Computed values

- H6KMgRh [F-43m, No. 216]: DFT (PBEsol) (remark: doubtful: the cell is unstable against strain in DFT) C11 83.89 GPa, C12 23.71 GPa, C44 -70.09 GPa
- GeTe2 [P-3m1, No. 164]: r2SCAN meta-GGA average DOS within approximately ±0.2 eV of the Fermi level 0.536 states/eV per atom, mean carrier speed at the Fermi energy 10.67 10⁵ m/s